DFT results

According to r2SCAN, diffusion of the Ni self-interstitial along the (101) twin boundary in MnP-type NiSi (remark: not checked against measurements) has a defect formation energy at the boundary minus that of the same defect in bulk NiSi of -1.58 eV.

At the r2SCAN level, diffusion of the Si vacancy along the coincidence interface of Pnma NiSi(010) with Ta-terminated WC-type TaN(0001) (surface cell ratio 5:19, misorientation 7.4°, ε1 = 3.5% and ε2 = -3% in TaN) (remark: this method missed its lab check; an idealized interface) shows a defect formation energy at the boundary minus that of the same defect in bulk NiSi of -0.95 eV.